Computed values

According to PET-OMAD-S (machine-learned potential), SnGe3 in P-4m2 has a Debye temperature (elastic) of 257.5 K. At the GGA-PBE level, K5Cl3Br2 in C2/m shows a lowest zone-centre optic mode frequency (negative when imaginary) of 52.11 1/cm. At the PW91 level, a neutral Ni antisite on the Te site (Ni_Te) in melonite (nickel ditelluride) (supercell of 27 atoms) shows an electronic DOS in a window of about ±0.4 eV centered on the Fermi energy of 0.541 states/eV per atom. At the DFT-LDA level, the neutral Mo vacancy (V_Mo) in MoWB4 in R3m (supercell of 24 atoms) shows an electronic DOS in a window of about ±0.4 eV centered on the Fermi energy of 0.271 states/eV per atom. At the r2SCAN+D3(BJ) level, the neutral Al vacancy (V_Al) in WZ aluminum arsenide (48-atom supercell, As-rich conditions) (remark: doubtful: it includes the strain energy of another functional's geometry) shows a formation energy of 3.66 eV. Experimentally, MgSiO3 (enstatite, orthorhombic pyroxene) has a shear modulus of 75.7 GPa (298 K, isotropic average). Experimentally, MgSiO3 (phase not stated) has a Young's modulus of 90 GPa (ceramic). At the rigid-ion Morse (force field) level, MgSiO3 in R32 shows a VRH shear modulus G of 75.17 GPa, an E_VRH of 201.9 GPa, a C11 of 339.8 GPa, a C12 of 177.6 GPa, a C13 of 110.5 GPa and a C33 of 457.0 GPa. According to GGA-PBEsol, a Si-for-N substitution (Si_N) in cubic aluminum nitride in F-43m (substitution level 1/16) has a net spin magnetisation per cell of 0.999 μ_B and a maximum local spin moment of 0.199 μ_B. At the SCAN level, SiGeN2O in P21 shows a calculated largest spacing between adjacent energy levels near the Fermi level of 4.412 eV and a calculated electronic gap between occupied and empty levels of 4.412 eV. At the GGA-PBEsol level, a Ta-for-Nb substitution (Ta_Nb) in WNbSe3Te in P3m1 (substitution level 1/4) (remark: doubtful: the average over energy may be far from the value at the Fermi level itself, and can even change the other way) shows an electronic DOS in a window of about ±0.4 eV centered on the Fermi energy of 0.464 states/eV per atom. At the MACE-MPA-0+D3(BJ) (machine-learned potential) level, a neutral O interstitial in Sb2TeSe in P3m1 (36-atom cell, from the pure elements) shows a formation energy of -0.83 eV. According to GGA-PBEsol, the AgLi3PCl(11-20) surface in R3m (slab thickness = 3.5 Å) has an electron affinity χ of 2.09 eV. According to GGA-PBE, the (1 1 0) surface of chromium disilicide (CrSi2) in I4/mmm (slab thickness = 6.5 Å) (remark: doubtful) has a specific surface energy of 2.00 J m⁻².